DFT results

Mn₂FeSi in #216 | DFT-r2SCAN (remark: not the ground state; doubtful: the run may have ended in a false, metastable or unconverged electronic or spin state) | magnetic moment: 1.99 μB per atom
Ti₃Ag₄ in #139 | AM05 | magnetic moment: 0.09 μB per atom
CuNiGe₃O₈ in #8, ε_biax = -2.25% in the (100) plane | vdW-DF-C09 | magnetic moment: 0.15 μB per atom
CoNi₃Cu₂In₂ in #69 | DFT-PBEsol | magnetic moment: 0.09 μB per atom
CaLaPrZn in #139 | PBEsol+U | magnetic moment: 0.74 μB per atom
ZnCrF6 in R-3, -2.4% uniaxial strain along [0001] | HISS | magnetic moment: 0.25 μB per atom
Co2Pt2IrAl in P4mm, on the lattice of Co2Pt2NiAl | DFT (LDA) | magnetic moment: 0.53 μB per atom
Re₂FeAl in #47 | DFT-r2SCAN | magnetic moment: 0.60 μB per atom
half-Heusler CoNbSb in F-43m, on the lattice of CoZnSb | DFT (LDA) | magnetic moment: 0.00 μB per atom
CaFe2Si2 in I4/mmm | DFT-HSE06 | magnetic moment: 1.11 μB per atom
Mg₅TiAl₂ in #21 | PBEsol+SOC | magnetic moment: 0.13 μB per atom
hexagonal Gd2O3 in P-3m1, +1.12% shear strain between [1-100] and [0001] | TASK | magnetic moment: 2.80 μB per atom